Calculated properties

compound  symmetry  functional  result
Ca3Ni2In3  C2/m  r2SCAN  ⟨V_Bader⟩(Ca) 15.3 Å^3; ⟨V_Bader⟩(Ni) 20.2 Å^3; ⟨V_Bader⟩(In) 34.5 Å^3
Mg6IrIn2  P-62m  r2SCAN  ⟨V_Bader⟩(Mg) 7.6 Å^3; ⟨V_Bader⟩(Ir) 48.8 Å^3; ⟨V_Bader⟩(In) 45.7 Å^3
EuCrH5  Pnma  r2SCAN  ⟨V_Bader⟩(Eu) 18.3 Å^3; ⟨V_Bader⟩(Cr) 10.2 Å^3; ⟨V_Bader⟩(H) 7.3 Å^3
In3SnBi2  C2/c  r2SCAN+rVV10  ⟨V_Bader⟩(In) 26.9 Å^3; ⟨V_Bader⟩(Sn) 28.7 Å^3; ⟨V_Bader⟩(Bi) 32.4 Å^3
TbRu2CP  Cmcm  r2SCAN  ⟨V_Bader⟩(Tb) 15.2 Å^3; ⟨V_Bader⟩(Ru) 15.5 Å^3; ⟨V_Bader⟩(C) 11.6 Å^3; ⟨V_Bader⟩(P) 15.2 Å^3
Hf3V8In  R3m  r2SCAN  ⟨V_Bader⟩(Hf) 16.4 Å^3; ⟨V_Bader⟩(V) 15.8 Å^3; ⟨V_Bader⟩(In) 23.4 Å^3
Cu2MnSnSe3S  Cm  r2SCAN  ⟨V_Bader⟩(Cu) 15.0 Å^3; ⟨V_Bader⟩(Mn) 15.1 Å^3; ⟨V_Bader⟩(Sn) 21.1 Å^3; ⟨V_Bader⟩(Se) 30.0 Å^3; ⟨V_Bader⟩(S) 26.1 Å^3
Ca3CdON2  P4/mmm  r2SCAN  ⟨V_Bader⟩(Ca) 12.4 Å^3; ⟨V_Bader⟩(Cd) 24.2 Å^3; ⟨V_Bader⟩(O) 16.5 Å^3; ⟨V_Bader⟩(N) 17.3 Å^3
RhAs4  P2_1/c  r2SCAN  ⟨V_Bader⟩(Rh) 17.4 Å^3; ⟨V_Bader⟩(As) 19.5 Å^3
K3NaTh2O6  C2/c  r2SCAN  ⟨V_Bader⟩(K) 19.7 Å^3; ⟨V_Bader⟩(Na) 9.4 Å^3; ⟨V_Bader⟩(Th) 18.7 Å^3; ⟨V_Bader⟩(O) 17.9 Å^3
Sr12Zn2Co6O25  C2/m  r2SCAN+U  ⟨V_Bader⟩(Sr) 16.0 Å^3; ⟨V_Bader⟩(Zn) 10.0 Å^3; ⟨V_Bader⟩(Co) 8.0 Å^3; ⟨V_Bader⟩(O) 13.5 Å^3
Rb2AsP2  Fmmm  r2SCAN+rVV10  ⟨V_Bader⟩(Rb) 29.7 Å^3; ⟨V_Bader⟩(As) 36.2 Å^3; ⟨V_Bader⟩(P) 32.5 Å^3
C12H8O4Pb  C2/c  r2SCAN+rVV10  ⟨V_Bader⟩(Pb) 25.3 Å^3; ⟨V_Bader⟩(H) 5.7 Å^3; ⟨V_Bader⟩(C) 10.0 Å^3; ⟨V_Bader⟩(O) 16.3 Å^3
CsAcGeO4  P2_1/m  r2SCAN  ⟨V_Bader⟩(Cs) 37.6 Å^3; ⟨V_Bader⟩(Ac) 22.6 Å^3; ⟨V_Bader⟩(Ge) 8.1 Å^3; ⟨V_Bader⟩(O) 17.9 Å^3
FeAu2ScO6  C2/c  r2SCAN+U  ⟨V_Bader⟩(Fe) 8.8 Å^3; ⟨V_Bader⟩(Au) 16.8 Å^3; ⟨V_Bader⟩(Sc) 8.5 Å^3; ⟨V_Bader⟩(O) 12.0 Å^3
Ca2Pt4Ga3Bi  P-4m2  r2SCAN  ⟨V_Bader⟩(Ca) 13.8 Å^3; ⟨V_Bader⟩(Pt) 25.7 Å^3; ⟨V_Bader⟩(Ga) 15.0 Å^3; ⟨V_Bader⟩(Bi) 23.6 Å^3
Cs3NaU2Se6  C2/m  r2SCAN+rVV10  ⟨V_Bader⟩(Cs) 37.6 Å^3; ⟨V_Bader⟩(Na) 10.1 Å^3; ⟨V_Bader⟩(U) 21.2 Å^3; ⟨V_Bader⟩(Se) 38.4 Å^3
MgGaBr3  Pnma  r2SCAN+rVV10  ⟨V_Bader⟩(Mg) 5.9 Å^3; ⟨V_Bader⟩(Ga) 25.1 Å^3; ⟨V_Bader⟩(Br) 35.2 Å^3
hulsite (Fe3O2(BO3))  -  r2SCAN+U  ⟨V_Bader⟩(Fe) 8.8 Å^3; ⟨V_Bader⟩(B) 1.6 Å^3; ⟨V_Bader⟩(O) 12.4 Å^3
Cs5TlBr6  C2/m  r2SCAN+rVV10  ⟨V_Bader⟩(Cs) 40.6 Å^3; ⟨V_Bader⟩(Tl) 35.7 Å^3; ⟨V_Bader⟩(Br) 46.9 Å^3
NiFe2(PO4)2  P2_1/c  r2SCAN+U  ⟨V_Bader⟩(Ni) 9.6 Å^3; ⟨V_Bader⟩(Fe) 10.2 Å^3; ⟨V_Bader⟩(P) 2.8 Å^3; ⟨V_Bader⟩(O) 14.1 Å^3
Zr2V3Pt  P6_3/mmc  r2SCAN  ⟨V_Bader⟩(Zr) 15.1 Å^3; ⟨V_Bader⟩(V) 14.8 Å^3; ⟨V_Bader⟩(Pt) 25.5 Å^3
CaLa5Au6  Immm  r2SCAN  ⟨V_Bader⟩(Ca) 14.7 Å^3; ⟨V_Bader⟩(La) 22.5 Å^3; ⟨V_Bader⟩(Au) 31.6 Å^3
Mg4MnSe5  I-4  r2SCAN+rVV10  ⟨V_Bader⟩(Mg) 6.8 Å^3; ⟨V_Bader⟩(Mn) 15.5 Å^3; ⟨V_Bader⟩(Se) 43.1 Å^3